Computed values

a free-standing (100)-oriented film of polar orthorhombic HfO2 (Pmn21, 12 cation layers thick) (pristine surface, indexed using lattice parameters 3.4, 5.1 and 3.8 Å) was studied in r2SCAN+rVV10 (remark: not checked against measurements), where its average Bader charge on the cations of cation plane 1, counting inwards from the surface (mean of the two sides) equals 2.57 e, its average Bader charge on the cations of cation plane 2, counting inwards from the surface (mean of the two sides) equals 2.66 e, its average Bader charge on the cations of cation plane 3, counting inwards from the surface (mean of the two sides) equals 2.65 e, its average Bader charge on the cations of cation plane 4, counting inwards from the surface (mean of the two sides) equals 2.66 e, its average Bader charge on the cations of cation plane 5, counting inwards from the surface (mean of the two sides) equals 2.66 e and its average Bader charge on the cations of cation plane 6, counting inwards from the surface (mean of the two sides) equals 2.66 e.

SiF4 on trimethylsilylated α-cristobalite SiO2(101) (2.4 OSiMe3 and 2.4 OH per nm²) (associative (non-dissociative) adsorption at 0.61 nm⁻²) was studied in HSE06-D3//r2SCAN+rVV10 (remark: not checked against measurements; one of several forms of this termination; at best metastable, as a reacted form is lower in r2SCAN+rVV10), where its adsorption energy (negative if bound) equals -0.37 eV.

The complex formed by a substitutional Al dopant and a substitutional Sn dopant (Al_Si–Sn_Si) in diamond cubic silicon (Fd-3m) (most favourable atomic arrangement for each defect charge) was studied in HSE, where its change in defect formation energy at -1.5% volumetric strain under hydrostatic deformation, charge state 0 equals 155 meV, its change in defect formation energy at +1.5% volumetric strain under hydrostatic deformation, charge state 0 equals -152 meV, its E_f(ε) − E_f(0) for charge state q = 0, biaxial strain ε = -2% in the (001) plane, most favorable orientation equals 203 meV, its E_f(ε) − E_f(0) for charge state q = 0, biaxial strain ε = +2% in the (001) plane, most favorable orientation equals -297 meV, its ΔE_form (-1% strain, uniaxial stress ∥ [110], q = 0, most stable orientation) equals 19 meV and its ΔE_form (+1% strain, uniaxial stress ∥ [110], q = 0, most stable orientation) equals -89 meV.

Within r2SCAN ΔSCF on r2SCAN+rVV10 geometries, a C atom (bonded to H, 2 C and Zr; one of 5 alike) of intact adsorbed ZrCp(NMe2)3 on clean (110)-oriented RuAl surface (at a coverage of 1.00/nm²) (remark: not checked against measurements) is found to have an initial-state part of the C 1s shift (relative to C bonded to H, 2 C and Zr in gaseous ZrCp(NMe2)3, after adding the adsorbate-free surface's work function) of 1.50 eV.

the reaction SiF2* → SiF* + F* on Mo(110) was studied in rev-vdW-DF2, where its transition-state F–Si bond length for the bond being broken equals 2.22 Å, its imaginary frequency of the transition state (magnitude, rigid slab) equals 208 1/cm, its net adsorbate charge at the transition state from Bader analysis equals -0.72 e and its zero-point energy correction to the forward activation energy equals -0.02 eV.

Within G0W0 from r2SCAN + r2SCAN+rVV10 relaxation energies, B at an interstitial site (B_i) in tungstenite (tungsten disulfide) (P63/mmc) (remark: a lower state may be missing; a charge may not be stable; not converged with the cell's size; not checked against measurements) is found to have an E(+/0) - E_VBM of 0.35 eV and an acceptor ionization energy (0/−) of 0.62 eV.

A Ga atom (bonded to 4 O at 1.85 to 1.88 Å) in low-density a-InGaZnO4 (ρ = 5.24 g/cm³) (pristine structure from quench run 8) was studied in r2SCAN with semicore states (remark: such values missed their lab check; a learned potential made the glass), where its gallium-71 quadrupolar coupling C_Q equals -7.5 MHz.

atomic selenium (one atom) on free-standing single-layer graphene with one V_C defect (at the transition state for permeation) was studied in r2SCAN+rVV10, where its total spin moment Ms equals 0.00 μB.

Within PBEsol on r2SCAN+rVV10 geometries, Al-doped rutile TiO2 with 2 Al replacing Ti and 1 O vacancy per 16 formula units (lowest-energy configuration found, (110) film under +1% biaxial strain, space group Cm, ideal rutile axes with a ≤ b) (remark: this method missed its lab check; the rutile cell can't hold a distortion that may lower it; for one orientation of the dopants) is found to have an optical dielectric constant ε_opt (E ∥ a) of 6.22, an ion-clamped dielectric constant along b of 6.22 and a cc component of the high-frequency dielectric tensor ε∞ of 7.56.

the reaction HCHO* → CH2* + O* on Si-terminated tetragonal MoSi2(112) was studied in r2SCAN+rVV10//rev-vdW-DF2 (remark: the same calculation in rev-vdW-DF2 missed its lab check; the surface itself rearranges), where its forward barrier Ea,fwd, referenced to the adsorbed reactant equals 0.98 eV and its TS energy vs. gas-phase reactant equals -1.03 eV.

Within transition-state theory on optB88-vdW//r2SCAN+rVV10, the reaction Mo(PhEt)2 → C16H19Mo* + H* (by C-H scission; Mo(PhEt)2 = bis(ethylbenzene)molybdenum) at a full inhibitor layer of butanethiol (bound by BuSH → C4H9* + S* + ½ H2; 2.7 per nm²), less one molecule per cell, on bare W(110) slab (in-plane cell area 1.48 nm², pressure of the gas 10 Pa) (remark: not checked against measurements; a structure isn't fully relaxed; assumes that the H is carried off; with estimated vibrations) is found to have a base-10 logarithm of the per-site net rate in s⁻¹ at 150 °C, assuming no competing reactions of 4.2, a base-10 logarithm of the per-site net rate in s⁻¹ at 250 °C, assuming no competing reactions of 4.1 and a base-10 logarithm of the per-site net rate in s⁻¹ at 350 °C, assuming no competing reactions of 4.1.

the gas-phase dissociative electron attachment e⁻ + GeH(NMe2) → GeH⁻ + NMe2 was studied in B2GP-PLYP-D3(BJ)//ωB97X-D3(BJ) (remark: not checked against measurements), where its thermochemical onset at 0 K equals 2.32 eV.

the gas-phase electron-impact dissociative ionization e + AlCl3(PH3) → AlCl3⁺ + PH3 + 2e was studied in r2SCAN-D4//ωB97X-D3(BJ) (remark: not checked against measurements), where its thermochemical onset at 0 K equals 11.94 eV.

the solution-phase oxidation by HO2⁻ of the Si–Si linkage in SiH2F–SiH3 (a cluster mimicking silicon, with water as solvent) (1 M etchant, +3 explicit H2O, multi-step oxidation) was studied in LC-ωPBE-D3(BJ)/SMD//B3LYP-D4 (remark: this method missed its lab check), where its effective activation Gibbs energy at 25 °C (maximum rise above the lowest preceding minimum, reactants included) equals 52.2 kJ/mol and its log₁₀(k_TST/s⁻¹) per bond (25 °C, [etchant] = 1 M) equals 3.6.

C on S's site beside C on S's site in the same plane in free-standing monolayer 2H-MoS2 was studied in r2SCAN+rVV10 (remark: not checked against measurements), where its complex binding energy (neutral defects, isolated defects minus complex) equals 0.04 eV.

O-substitutional N in freestanding ML SnO was studied in HSE (remark: not checked against measurements), where its formation energy when neutral (from N2 gas and O2 gas) equals 4.22 eV.

Within r2SCAN+rVV10, a substrate-free film of 10 cation layers cut parallel to (11-20) from a wurtzite-type ZnO crystal (P63mc) (H2O adsorbed on both faces, 4 per 29 Å² on each) (remark: the same calculation in HSE06 missed its lab check; some molecules are loosely bound and turn easily; sensitive to the arrangement of H; the k-mesh can miss a band edge) is found to have an ionisation potential from the bulk valence band maximum averaged over the two faces of 6.39 eV.

Within r²SCAN, a Zn atom (bonded to 4 O; 2.68 Å from the defect) at interstitial H (charge +1; as a hydroxyl; nearest metals Zn at 2.3 Å, In at 2.5 Å, Zn at 2.7 Å, Zn at 2.7 Å and Zn at 2.8 Å) in amorphous InZnO_x (In/Zn = 1/3) (remark: not checked against measurements; a learned potential made the glass; includes a lasting rearrangement of the glass; without the cell's charged background, about 0.2 eV higher per unit of positive charge; with the core hole its sign may differ) is found to have an initial-state Zn 1s core-level binding energy shift relative to the Zn average in the defect-free film of 0.06 eV and an initial-state Zn 1s core-level binding energy shift relative to the same atom in the defect-free structure of -0.13 eV.

Within RPBE//rev-vdW-DF2, a SiCl2 surface species on NiSi(010) with Ni and Si in the outermost layer (axis lengths b < a < c) (remark: the same calculation in rev-vdW-DF2 missed its lab check on binding energies) is found to have an adsorption Gibbs free energy ΔG_ads(T, p) at T = 200 °C and p = 10 Pa, harmonic approximation of -0.57 eV, an adsorption Gibbs free energy ΔG_ads(T, p) at T = 300 °C and p = 10 Pa, harmonic approximation of -0.31 eV and an adsorption Gibbs free energy ΔG_ads(T, p) at T = 400 °C and p = 10 Pa, harmonic approximation of -0.04 eV.

Within scalar-relativistic r2SCAN, the isolated neutral Ca–Ta diatomic system (energy: CM frame, scattering: classical, potential: repulsive part, state: lowest found) (remark: not checked against measurements) is found to have a momentum-transfer cross section at 100 eV of 4.23 Å², a momentum-transfer cross section at 300 eV of 2.63 Å², a momentum-transfer cross section at 1000 eV of 1.44 Å² and a momentum-transfer cross section at 3000 eV of 0.754 Å².

a 2-atom Ir cluster on TiN(111), with a full layer of O in the places of the next N, and H on one O in three (energetically preferred flat adsorption geometry) was studied in r2SCAN+rVV10 (remark: an idealized termination), where its closest Ir···Ir contact within the cluster equals 2.28 Å, its d_min(O_surf) equals 1.95 Å, its net Bader charge of the cluster equals -0.10 e, its net spin magnetization of the cluster by Hirshfeld partitioning equals 2.8 μB and its cluster–support adhesion energy, E_adh (gas-phase cluster fixed in the adsorbed geometry as reference, positive for binding) equals 2.08 eV.

A substitutional Li impurity at the Co site (Li_Co) in cobalt disilicide (CoSi2) (Fm-3m) (rich limits from the elemental reference phases or the onset of spontaneous vacancy formation, neglecting secondary compound phases) was studied in RPBE on r2SCAN geometries (remark: not checked against measurements), where its defect formation energy of dissolved Li, Co-rich chemical potentials, bulk Li reference equals 2.29 eV and its defect formation energy of dissolved Li, Si-rich chemical potentials, bulk Li reference equals 1.05 eV.

Within r2SCAN+rVV10 with PBEsol's Born charges and ε∞, a SrTiO3–SrZrO3 perovskite superlattice with (001) orientation (1 and 1 cation planes in turn, stress-free, space group Pc, pseudocubic axes a ≤ b, single domain at 0 K and fixed strain) (remark: this method missed its lab check; the cell is polar, so this may be a frozen ferroelectric's response; omits the quantum motion that keeps real SrTiO3 non-polar) is found to have a relative permittivity perpendicular to the layers, evaluated between ±1 MV/cm of 50.2, a polarization induced by 1 MV/cm (normal to the layers, in the stiffer sense) of 4.32 μC/cm², an energy density stored at 1 MV/cm (normal to the layers, in the stiffer sense) of 2.15 J/cm³, a polarization induced by 1 MV/cm (normal to the layers, in the softer sense) of 4.39 μC/cm² and an energy density stored at 1 MV/cm (normal to the layers, in the softer sense) of 2.17 J/cm³.

Within r2SCAN+rVV10//rev-vdW-DF2, dissociation of adsorbed SiBrCl3 into SiCl3* and Br* on Si-terminated t-WSi2(112) (tetragonal) (remark: not checked against measurements) is found to have a reaction energy at infinite separation of the adsorbed species of -1.72 eV.